Calculated properties

crystal	case	functional	remark	result
Mn at the Σ5 (001) twist grain boundary in bcc Mo	one solute atom per 0.99 nm²	RPBE	only its sign in r2SCAN was checked against measurements	Rice-Wang strengthening energy per solute atom (positive = strengthening, negative = embrittling), solute in its most stable site on either fracture surface -0.33 eV
Si at the Σ13 (431)[-111] symmetric tilt grain boundary in fcc Cu	0.98 nm² per solute atom	RPBE	only its sign in r2SCAN was checked against measurements	change in Griffith work of interfacial separation per solute atom (Rice-Wang, negative if embrittling), solute kept at the site where cleavage finds it 0.04 eV